Crystal  Symmetry  System  expt.  Functional  Result
B2 ScZn  Pm$\bar{3}$m, cubic  -  -  r2SCAN  theoretical density 4.96 g/cm3; formation energy with respect to competing phases -56 meV atom⁻¹; cohesive energy 3.16 eV atom⁻¹; D(E$_{F}$) 0.75 per eV per atom
PtTe  R$\bar{3}$m, rhombohedral  -  -  optB86b-vdW  theoretical density 11.57 g/cm3; formation energy with respect to competing phases 0 meV atom⁻¹; D(E$_{F}$) 0.51 per eV per atom
LiCu$_{2}$VS$_{4}$  P$\bar{4}$2m, tetragonal  -  -  r2SCAN  theoretical density 3.05 g/cm3; cohesive energy 4.14 eV atom⁻¹
Rb$_{2}$PdC$_{2}$  P$\bar{3}$m1, trigonal  -  -  r2SCAN+rVV10  theoretical density 3.87 g/cm3; formation energy with respect to competing phases 6 meV atom⁻¹; cohesive energy 4.32 eV atom⁻¹
PbSnS$_{2}$  Pmc2$_{1}$, orthorhombic  -  PbSnS2 (teallite, Pnma): density 6.36 g/cm³ (measured on mineral)  rev-vdW-DF2  theoretical density 6.26 g/cm3; formation energy with respect to competing phases 22 meV atom⁻¹; D(E$_{F}$) 0.01 per eV per atom
Mg$_{2}$Pd$_{4}$SnSi  R$\bar{3}$m, rhombohedral  -  -  r2SCAN  theoretical density 8.27 g/cm3; cohesive energy 4.10 eV atom⁻¹; D(E$_{F}$) 0.361 per eV per atom
BaRh$_{2}$B$_{2}$  I4/mmm, tetragonal  -  -  PBEsol  theoretical density 7.14 g/cm3; D(E$_{F}$) 0.24 per eV per atom
CaAc$_{2}$ThAs$_{4}$  P4/mmm, tetragonal  -  -  r2SCAN  theoretical density 7.00 g/cm3; formation energy with respect to competing phases 93 meV atom⁻¹; cohesive energy 4.92 eV atom⁻¹; D(E$_{F}$) 0.09 per eV per atom
NbSi  Cmcm, orthorhombic  -  -  r2SCAN  theoretical density 6.55 g/cm3; cohesive energy 6.16 eV atom⁻¹; D(E$_{F}$) 0.512 per eV per atom
BaPd$_{2}$Cd$_{3}$  P6/mmm, hexagonal  spin-paired calculation  -  r2SCAN  theoretical density 8.18 g/cm3; cohesive energy 2.71 eV atom⁻¹; D(E$_{F}$) 0.587 per eV per atom
Lu(NO2)Cl2  Amm2  -  -  rev-vdW-DF2  theoretical density 4.07 g/cm3; formation energy with respect to competing phases 135 meV atom⁻¹
Li$_{3}$HS  Pm$\bar{3}$m, cubic  -  -  r2SCAN+rVV10  theoretical density 1.66 g/cm3; formation energy with respect to competing phases 51 meV atom⁻¹; cohesive energy 3.10 eV atom⁻¹
Mg(SCN)$_{2}$  C2/m, monoclinic  -  -  LDA  theoretical density 2.18 g/cm3
La$_{8}$Pt  Fm$\bar{3}$m, cubic  -  -  r2SCAN  theoretical density 6.39 g/cm3; cohesive energy 4.35 eV atom⁻¹; D(E$_{F}$) 1.338 per eV per atom
Heusler LiPd$_{2}$Ga  -  -  -  PBEsol  theoretical density 9.05 g/cm3; D(E$_{F}$) 0.47 per eV per atom
CoP$_{2}$  P2$_{1}$/c, monoclinic  -  density 5.08 g/cm³ (monoclinic, 300 K)  r2SCAN  theoretical density 5.17 g/cm3; formation energy with respect to competing phases -10 meV atom⁻¹; cohesive energy 4.35 eV atom⁻¹